PBEsol predicts that tetragonal AuPt (P4/mmm, tetragonal) ((110) in-plane biaxial strain of +1%) has a volume of 16.0 Å³ per atom.
PBE gives tetragonal Co2Fe2NiPt (P4mm, tetragonal) an E_form of -0.06 eV per atom.
MACE-MPA-0 (machine-learned potential) predicts that orthorhombic CoFe2Ni2Pd3 (Pmmm, orthorhombic) ((100) in-plane biaxial strain of -1.5%) has an E_strain of 4.062 meV atom⁻¹ and an average in-plane stress (σxx + σyy)/2 (tensile > 0) of -3.496 GPa.
PBE gives hexagonal N3NbTaV (P-6, hexagonal) ((0001) in-plane biaxial strain of -3%) a volume of 10.3 Å³ per atom.
vdW-DF-cx predicts that Fe2Pt2PdNi3 (Pmm2) (-1.5% uniaxial strain along [001]) has a DOS near EF (about ±0.2 eV) of 0.850 states/eV per atom, a spin polarization near the Fermi level of -56.72 % and a highest spin moment of any atom of 3.014 μ_B.
LDA gives tetragonal CuO4Sn3 (P4mm, tetragonal) (6 GPa) a volume of 14.1 Å³ per atom.
PBE gives CsTlI2 (P-3m1) a lowest zone-center optical phonon frequency (negative if imaginary) of 24.47 cm-1, an orientationally averaged electronic relative permittivity εr,∞ of 3.676, a long-wavelength refractive index n∞ averaged over polarisation directions of 1.917 and a birefringence Δn (ne − no) of -0.037.
MACE-MPA-0 (machine-learned potential) predicts that Ta4WC5 (R-3m) has a volume of 11.0 Å³ per atom.